crystal & symmetry & system & functional & remark & substitution energy [eV] \\
\hline
GaAlP₂ & No. 156 & substitutional In impurity at the Al site (In(Al)) (site 3 of 4), 1 out of 16 & HSE06 & doubtful: it includes the strain energy of another functional's geometry & 0.98 \\
Hf₂S & No. 194 & substitutional Nb impurity at the Hf site (Nb(Hf)), 1 out of 16 & MACE-MPA-0 (machine-learned potential) & - & 0.80 \\